Computed values

compound; system; functional; remark; harmonic vibrational frequency (intensity-weighted average) [cm^-1]
α-cristobalite SiO2(101) with 4.9 single silanols per nm²; "band of the C-C stretch of CH bonded to two C and Ru (mixed with the bend of CH bonded to two C and Ru; the higher in wavenumber of 2 such; 2 modes per cell) at the reacting site before the step O-Ru(C5H5)* + HCOOH → O-Ru(O2CH)* + CpH (earlier: RuCp2 binds at O-H and loses Cp as CpH), 1.6 nm² cell"; rev-vdW-DF2; such values missed their lab check in r2SCAN+rVV10; 1341